DFT results

Mg2MnWO6 in R3, start: HSE06 by DFT (HSE06) → Eg (HSE06 starting point for G₀W₀) 3.22 eV
V3Si2O8 in Cmce, start: HSE06 by DFT (HSE06) → Eg (HSE06 starting point for G₀W₀) 1.83 eV
MnIrO4 in I4_1md, start: HSE06 by DFT (HSE06) → Eg (HSE06 starting point for G₀W₀) 1.28 eV
Bi2NiO6 in P42/mnm, start: HSE06 by DFT (HSE06) → Eg (HSE06 starting point for G₀W₀) 0.63 eV
ScV2O6 in Cm, start: HSE06 by DFT (HSE06) → Eg (HSE06 starting point for G₀W₀) 1.99 eV
Ag2MnSiS4 in I-4, start: HSE06 by DFT (HSE06) → Eg (HSE06 starting point for G₀W₀) 2.91 eV
CaV3O5 in Cmcm, start: HSE06 by DFT (HSE06) → Eg (HSE06 starting point for G₀W₀) 0.78 eV
Na3Mn2SbO6 in C2/m, start: HSE06 by DFT (HSE06) → Eg (HSE06 starting point for G₀W₀) 2.73 eV
MgCoF6 in R-3, start: HSE06 by DFT (HSE06) → Eg (HSE06 starting point for G₀W₀) 3.03 eV